Calculated properties

With DFT-r2SCAN, we obtain for SrCaLaBiO6 (Pc, no. 7) a hydrostatic piezoelectric coefficient of 1.4 pC/N, a largest piezoelectric shear coefficient of 3.9 pC/N and a largest coupling of a shear thickness vibration of 0.4 %.

With DFT-r2SCAN, we obtain for Sc2TiO5 (Cmc21) a hydrostatic piezoelectric coefficient of 0.2 pC/N, a least principal strain coefficient in a field along the polar axis of -0.09 pC/N, a largest piezoelectric shear coefficient of 2.3 pC/N and a largest coupling of a shear thickness vibration of 0.4 %.

With DFT-r2SCAN, we obtain for Li2HgGeO4 (I-42m) a hydrostatic piezoelectric coefficient of 0.0 pC/N, a largest piezoelectric shear coefficient of 14.4 pC/N and a largest coupling of a shear thickness vibration of 10.5 %.

Calculations on stannite-type CuZn2InS4 with DFT-r2SCAN yield a hydrostatic piezoelectric coefficient of 0.0 pC/N, a largest piezoelectric shear coefficient of 5.3 pC/N and a largest coupling of a shear thickness vibration of 1.0 %.

Calculations on BaZn(BO3)F (P-6) with DFT-r2SCAN yield a hydrostatic piezoelectric coefficient of 0.0 pC/N, a largest piezoelectric shear coefficient of 6.4 pC/N and a largest coupling of a shear thickness vibration of 2.0 %.

With r²SCAN+rVV10, we obtain for chalcopyrite lithium aluminum ditelluride a hydrostatic piezoelectric coefficient of 0.0 pC/N, a largest piezoelectric shear coefficient of 5.81 pC/N and a largest coupling of a shear thickness vibration of 0.4 %.

Calculations on KBaCoF6 (F-43m, no. 216) with r²SCAN+U yield a hydrostatic piezoelectric coefficient of 0.0 pC/N, a largest piezoelectric shear coefficient of 1.2 pC/N and a largest coupling of a shear thickness vibration of 0.0 %.

Calculations on Al5Sb3Te3 (Pmm2) with DFT-r2SCAN yield a hydrostatic piezoelectric coefficient of 1.45 pC/N, a least principal strain coefficient in a field along the polar axis of 0.1 pC/N, a largest piezoelectric shear coefficient of 4.2 pC/N and a largest coupling of a shear thickness vibration of 0.6 %.

Calculations on chalcopyrite copper thiogallate with DFT-r2SCAN yield a hydrostatic piezoelectric coefficient of 0.0 pC/N, a largest piezoelectric shear coefficient of 1.6 pC/N, a largest coupling of a shear thickness vibration of 0.1 % and a sensing figure of a clamped film of 1.0 GV/m.

Calculations on InGaTeO6 (P321) with DFT-r2SCAN yield a hydrostatic piezoelectric coefficient of 0.0 pC/N, a largest piezoelectric shear coefficient of 2.0 pC/N and a largest coupling of a shear thickness vibration of 0.2 %.

With r²SCAN+rVV10, we obtain for Mg2HgS3 (Fdd2, no. 43) a hydrostatic piezoelectric coefficient of 0.0 pC/N, a least principal strain coefficient in a field along the polar axis of -7.3 pC/N, a largest piezoelectric shear coefficient of 15.0 pC/N and a largest coupling of a shear thickness vibration of 7.17 %.

With DFT-r2SCAN, we obtain for CoAl3O6 (R3, no. 146) a hydrostatic piezoelectric coefficient of 0.51 pC/N, a least principal strain coefficient in a field along the polar axis of -0.4 pC/N, a largest piezoelectric shear coefficient of 1.5 pC/N and a largest coupling of a shear thickness vibration of 0.4 %.

Calculations on CaZrO3 (calcium zirconium trioxide) (R3c, no. 161) with DFT-r2SCAN yield a hydrostatic piezoelectric coefficient of 6.3 pC/N, a least principal strain coefficient in a field along the polar axis of -2.8 pC/N, a largest piezoelectric shear coefficient of 16.7 pC/N and a largest coupling of a shear thickness vibration of 9.5 %.

With DFT-r2SCAN, we obtain for wurtzite magnesium monosulfide (P63mc, no. 186) a hydrostatic piezoelectric coefficient of 1.3 pC/N, a least principal strain coefficient in a field along the polar axis of -5.7 pC/N, a largest piezoelectric shear coefficient of 16.2 pC/N, a largest coupling of a shear thickness vibration of 9.6 % and a sensing figure of a clamped film of 8.8 GV/m.

Calculations on sulvanite-type copper tantalum telluride with r²SCAN+rVV10 yield a hydrostatic piezoelectric coefficient of 0.0 pC/N, a largest piezoelectric shear coefficient of 3.72 pC/N and a largest coupling of a shear thickness vibration of 0.4 %.

Calculations on Mg2GaSbO6 (R3, no. 146) with DFT-r2SCAN yield a hydrostatic piezoelectric coefficient of 0.71 pC/N, a least principal strain coefficient in a field along the polar axis of 0.0 pC/N, a largest piezoelectric shear coefficient of 2.5 pC/N and a largest coupling of a shear thickness vibration of 0.5 %.

Calculations on Ag3PSe4 (Pmn21, no. 31) with DFT-r2SCAN yield a hydrostatic piezoelectric coefficient of 3.4 pC/N, a least principal strain coefficient in a field along the polar axis of -7.86 pC/N, a largest piezoelectric shear coefficient of 16.7 pC/N and a largest coupling of a shear thickness vibration of 3.8 %.

With r²SCAN+rVV10, we obtain for orthorhombic GeS2 (Fdd2) a hydrostatic piezoelectric coefficient of 2.4 pC/N, a least principal strain coefficient in a field along the polar axis of -1.05 pC/N, a largest piezoelectric shear coefficient of 8.7 pC/N and a largest coupling of a shear thickness vibration of 0.8 %.

Calculations on Mg3MoN4 (Pmn21, no. 31) with DFT-r2SCAN yield a hydrostatic piezoelectric coefficient of 3.7 pC/N, a least principal strain coefficient in a field along the polar axis of -6.1 pC/N, a largest piezoelectric shear coefficient of 17.0 pC/N and a largest coupling of a shear thickness vibration of 12.8 %.

With r²SCAN+rVV10, we obtain for NaLi2ErI6 (C2, no. 5) a hydrostatic piezoelectric coefficient of 0.3 pC/N, a least principal strain coefficient in a field along the polar axis of -3.6 pC/N, a largest piezoelectric shear coefficient of 7.6 pC/N and a largest coupling of a shear thickness vibration of 0.5 %.

Calculations on Cd3BeSe4 (P-43m) with DFT-r2SCAN yield a hydrostatic piezoelectric coefficient of 0.0 pC/N, a largest piezoelectric shear coefficient of 3.77 pC/N and a largest coupling of a shear thickness vibration of 0.5 %.

Calculations on CsBaCoF6 (F-43m, no. 216) with r²SCAN+U yield a hydrostatic piezoelectric coefficient of 0.0 pC/N, a largest piezoelectric shear coefficient of 27.2 pC/N and a largest coupling of a shear thickness vibration of 9.5 %.

Calculations on InAlN2 (Pna21, no. 33) with DFT-r2SCAN yield a hydrostatic piezoelectric coefficient of 0.0 pC/N, a least principal strain coefficient in a field along the polar axis of -2.8 pC/N, a largest piezoelectric shear coefficient of 7.4 pC/N and a largest coupling of a shear thickness vibration of 5.6 %.

With DFT-r2SCAN, we obtain for SrMg2Ga2N4 (Cm, no. 8) a hydrostatic piezoelectric coefficient of 1.3 pC/N, a largest piezoelectric shear coefficient of 10.8 pC/N and a largest coupling of a shear thickness vibration of 4.1 %.